First-principles data

amine-functionalized monoclinic HfO2(001) bearing 3.8 bridging NH2 and 3.8 bridging OH groups per square nanometer, reaction C4H9S* → C4H8 + S* + H* at a full inhibitor layer of butanethiol (bound by BuSH + NH2* → C4H9S* + NH3; 3.8 per nm²), lateral cell area: 1.06 nm²
functional: transition-state theory on r2SCAN+rVV10
remark: this method missed its lab check on layers' densities and losses; a higher saddle may lie on the way; other bonds change too; the slab has a lower form; with estimated vibrations
log10 of the net rate per site in s⁻¹, ignoring competing reactions (150 °C): -21.0
log10 of the net rate per site in s⁻¹, ignoring competing reactions (250 °C): -14.4
log10 of the net rate per site in s⁻¹, ignoring competing reactions (350 °C): -9.9
log10 of the net rate per site in s⁻¹, ignoring competing reactions (450 °C): -6.6